InOBr (Pmmn)
functional: TASK
calculated excess of the least direct gap over the band gap in TASK: 0.16 eV

rocksalt LaTe
functional: r2SCAN+rVV10
net magnetic moment: 0.00 μB/atom

GaAs, doped with 10^18.7 cm⁻³ Zn, grown at 800 °C with anion share 0.3
functional: HSE (33% exact exchange) defect and phase energies with PBEsol corrections in mass action
remark: in holes, at the solubility limit
log10 of the doping limit per cm³: 19.77

ThNI (P4/nmm), (001) surface plane
functional: band alignment in G0W0 (on r2SCAN's bands)
ionisation energy by G0W0 at the most stable face: 6.76 eV
electron affinity by G0W0: 2.42 eV

Ca3Al2Si3O12 (Ia-3d), ion: Mn2+
functional: r2SCAN+U, scaled to measurement
energy of Mn²⁺'s emission from r2SCAN+U: 2.08 eV

ThV2Al20 (Fd-3m)
functional: r2SCAN
volume: 16.4 Å³/atom

Si: silicon with 1 F and 2 Si added, structure 3f3d3e
functional: PBEsol
energy from the start: -0.36 eV

β-La
functional: PBE
density: 6.26 g/cm³
energy above competing phases: 6 meV/atom
cohesive energy: 4.23 eV/atom
states at Fermi level: 2.15 per eV per atom
expt.: density = 6.186 g/cm³ (β, fcc, phase stable 310-868 C); La (P63/mmc): cohesive energy = 431 kJ/mol (heat of atomisation)

ErRhGa (Pnma)
functional: r2SCAN
formation energy: -0.98 eV/atom

Ir2ZnB2 (I4/mmm)
functional: PBE
density: 13.82 g/cm³
energy above competing phases: -67 meV/atom
cohesive energy: 5.96 eV/atom
states at Fermi level: 0.15 per eV per atom

CsInZr2O6 (P-1)
functional: r2SCAN+rVV10
net magnetic moment: 0.00 μB/atom

rock-salt LaSb (Fm-3m), (100) surface
functional: r2SCAN+rVV10
surface energy: 0.68 J/m2